Q: What does r2SCAN with HSE06 band edges give for a Pb substitutional on Al (PbAl) in alpha-aluminium oxide (with the pure elements as reservoirs) (remark: not checked against measurements)?
A: The defect formation enthalpy with the Fermi energy at midgap is 9.36 eV and the favored charge state for the Fermi level at the gap center is 1 e.

Task: estimate the detailed balance with unit sticking on optB88-vdW//rev-vdW-DF2 result for the CH3C(CH3)O adsorbate on Rh(111) (remark: the same calculation in rev-vdW-DF2 missed its lab check on binding energies).
Answer: lg(k_des/s⁻¹) at T = 200 °C 8.9, lg(k_des/s⁻¹) at T = 300 °C 10.6 and lg(k_des/s⁻¹) at T = 400 °C 11.7

Task: estimate the LAK on r2SCAN geometries result for a Ga atom (neighbours O at 1.84, 1.84 and 1.94 Å; nearest metal Ga at 3.01 Å; 1.75 Å from the defect) with the most spin in its sphere at an O vacancy (charge +1; the missing O was bonded to 3 Ga; nearest metals Ga at 1.8 Å, Ga at 1.9 Å, Ga at 2.9 Å, Zn at 3.7 Å and Ga at 3.7 Å) in amorphous Ga-Zn oxide (Ga:Zn = 5:1) (remark: not checked against measurements; a learned potential made the glass; the isotropic part lacks core polarization; this form is never the stable one in HSE06).
Answer: isotropic hyperfine parameter for ⁶⁹Ga 3172 MHz, ⁶⁹Ga principal hyperfine coupling (smallest in magnitude) 3092 MHz, intermediate-magnitude ⁶⁹Ga A-tensor principal component 3094 MHz and gallium-69 principal hyperfine parameter A of largest magnitude 3330 MHz

Q: What does DFT (r2SCAN) give for a Zn atom (bonded to 5 O; to 4 O without the defect; 3.09 Å from the defect) at an O vacancy (charge 0; the missing O was bonded to 2 In, 1 Ga and 1 Zn; nearest metals Zn at 1.5 Å, In at 1.9 Å, Ga at 2.5 Å, In at 2.6 Å and Zn at 3.1 Å) in a-InGaZnO (In:Ga:Zn = 2:1:2) (remark: not checked against measurements; a learned potential made the glass; with the core hole its sign may differ)?
A: The initial-state Zn 1s binding energy relative to the average for zinc in the defect-free film is 0.02 eV and the initial-state Zn 1s core-level binding energy shift relative to the same atom in the defect-free structure is 0.12 eV.

Task: estimate the rev-vdW-DF2 result for Ti6O in P-31c.
Answer: highest phonon wavenumber, LO-TO splitting not included 506 1/cm, zero-point energy 0.047 eV per atom and molar vibrational entropy at 298 K (per mole of formula units) 170.2 J/(mol K)

Task: estimate the r2SCAN with HSE06 band edges result for a C substitutional on O (CO) in A-type lanthanum(III) oxide (on the 1a site with 6 La + 6 O neighbours at a mean 2.94 Å).
Answer: ZPL position for hole capture by a center of charge 0 2.75 eV, d_FC (hole capture, initial charge state 0) 1.42 eV and PL band width W(300 K) for hole capture by the 0 state 0.66 eV

Q: What does hybrid DFT (HSE06) give for a substitutional technetium impurity at the gallium site in CuAu-I ordered InGaAs2 in P-4m2, no. 115 (μ_tot(q = +1) = 1 μB, μ_tot(q = 0) = 0 μB)?
A: The charge-state transition level (+/0) referenced to the VBM is 0.26 eV and the charge-state transition level (+/0) under the CBM is 0.37 eV.

Q: What does ωB97M-V//ωB97X-D3(BJ) give for the gas-phase dissociation CoCl(tmeda) → CoCl + tmeda (tmeda: tetramethylethylenediamine) (remark: not checked against measurements; the double hybrid and the other functionals disagree)?
A: The BDE(0 K) is 2.14 eV.

Task: estimate the HISS result for low-density amorphous InGaZnO4 (5.24 g/cm³) with one O atom replaced by Cl (at an O site originally bonded to Ga at 1.82 Å, Zn at 1.90 Å, In at 2.11 Å, Fermi level at the conduction band minimum, against ½Cl2 and ½O2) (remark: a learned potential made the glass; not checked against measurements; one site in one model; the ion has left its site, so it's more like an interstitial near a neutral vacancy).
Answer: E^f (q = -1) 2.12 eV

Task: estimate the r2SCAN-D4//ωB97X-D3(BJ) result for Mo(NH2)2⁻ formation through loss of neutral NH2 in DEA to gaseous Mo(NH2)3 (remark: not checked against measurements).
Answer: reaction threshold energy from thermochemistry at 0 K 3.20 eV

Q: What does a collision-limit estimate on PBE0-D3(BJ) give for the gas-phase reaction CoCp(C2H4)(CO) → CoCp(CO) + C2H4 (remark: not checked against measurements)?
A: The upper bound on log10(k∞/s⁻¹) at 200 °C is 9.6, the upper bound on log10(k∞/s⁻¹) at 300 °C is 11.3 and the upper bound on log10(k∞/s⁻¹) at 400 °C is 12.5.

Q: What does rev-vdW-DF2//r2SCAN+rVV10 give for the reaction SiH4(g) + Cl* → H* + SiH3Cl(g) (exchange with a surface group; the two bonds swap partners) at a surface Si atom on Cl-terminated Si(001)-(2×1) with one subsurface C atom directly below the reaction site (2.36 nm² cell) (remark: not checked against measurements)?
A: The ΔE‡ (from the adsorbed state) is 1.41 eV, the E_TS relative to separated reactants is 1.27 eV, the barrier for the back reaction of the adsorbed products is 1.53 eV and the E_a,overall incl. desorption (largest energy increase from any state to a later one) is 1.41 eV.